Computed values

ωB97M-V//ωB97X-D3(BJ) gives gaseous SnCl2(OtBu)⁺ (cation of: (tert-butoxo)dichlorotin) (remark: the ion is at best metastable) a ground-state spin multiplicity of 1. ωB97M-V//ωB97X-D3(BJ) gives gaseous MoO(OH)2⁺ (cation of: dihydroxooxomolybdenum) a ground-state spin multiplicity of 2. ωB97M-V//ωB97X-D3(BJ) predicts that gaseous MoCl3(PMe3)2⁺ (cation of: trichlorobis(trimethylphosphine)molybdenum) has a ground-state spin multiplicity of 3. ωB97M-V//ωB97X-D3(BJ) gives gaseous GeO (name: germanium monoxide) a ground-state spin multiplicity of 1.